When NbAl3 (I4/mmm) (D022 structure, in biaxial tension in (110), equal strains in the plane, free along its normal) is calculated with DFT (r2SCAN), the length of the most stretched Al–Al bond at 0% biaxial strain is 2.710 Å, the length of the most stretched Al–Al bond at 0.8% biaxial strain is 2.731 Å, the length of the most stretched Al–Al bond at 2% biaxial strain is 2.764 Å, the length of the most stretched Al–Al bond at 4% biaxial strain is 2.818 Å, the length of the most stretched Al–Al bond at 6% biaxial strain is 2.872 Å and the length of the most stretched Al–Al bond at 8% biaxial strain is 2.926 Å. We ran r2SCAN-D4/SMD//B3LYP-D4 on the scission by aqueous OH⁻ of the Sn–N bond in a SnF3-NHSn(OH)3 cluster modeling the oxidized surface of tin nitride (microsolvated by 3 additional H2O, c(etchant) = 1 mol/L, bond hydrolysis) (remark: this method missed its lab check; the change with temperature is unreliable; rough, as its top isn't a saddle; the metal has fewer neighbors than in many solids, so may react far more easily than its film; the metal may hold too few waters; ωB97M-V's barriers on metals are below measured ones; forms with a further bridge, which can be much lower, were left out) and found that its log10 of the per-bond transition state theory rate in s⁻¹ at 80 °C in 1 M etchant is -1.4. When the etch step (*O)(*Si)(*SiF)SiF + F(g) → (*O)(*Si)SiF2 + *SiF• (F• breaking the Si-Si dimer bond; O inserted in one of its back bonds) on dimer-reconstructed Si(100)-(2×1) surface with each dimer atom capped by one F (1.18 nm^2 surface supercell) is calculated with r2SCAN+rVV10 (remark: not checked against measurements), the energy of the product relative to the separated reactants is -4.40 eV. When perovskite-phase CaTiO3 with 1 indium and 1 niobium co-substituted for titanium in every 8 formula units (lowest-energy config. found, stress σ = 0, s.g. P1) is calculated with DD-PBE0 on r2SCAN+rVV10 geometries (remark: not checked against measurements), the theoretical band gap E_g is 3.7 eV.